First-principles data

Task: estimate the LDA result for a two-dimensional (2D) nanosheet of InCl (constrained to the InBr lattice).
Answer: conduction-band effective mass 0.31 m₀

Task: estimate the LDA result for α-Ge<sub>3</sub>N<sub>4</sub>.
Answer: conduction-band effective mass 0.27 m₀

Task: estimate the PBEsol result for 2H delafossite GaCuO<sub>2</sub> ((0001) in-plane biaxial strain of +3%, no out-of-plane cell relaxation).
Answer: conduction-band effective mass 0.46 m₀

Task: estimate the WC result for CsSbSe2 in P2/c.
Answer: conduction-band effective mass 0.57 m₀

Task: estimate the PBE result for tetragonal Mg<sub>2</sub>TeS in P-4m2.
Answer: conduction-band effective mass 0.24 m₀

Q: What does PBE give for orthorhombic Ge<sub>2</sub>ZrTiO<sub>6</sub> in Pmm2?
A: The conduction-band effective mass is 0.45 m₀.

Task: estimate the LDA result for 10H-ZnS (ε_[11-20] = -1%, uniaxial).
Answer: conduction-band effective mass 0.15 m₀
In experiments on unstrained ZnS (hexagonal (C6v)), the electron mass is 0.28 m_e (single crystal).

Q: What does GLLB-SC give for a two-dimensional (2D) nanosheet of Sn<sub>2</sub>Ge<sub>2</sub>Se<sub>5</sub>S<sub>3</sub> (both in-plane lattice constants changed by +1.2%)?
A: The conduction-band effective mass is 0.38 m₀.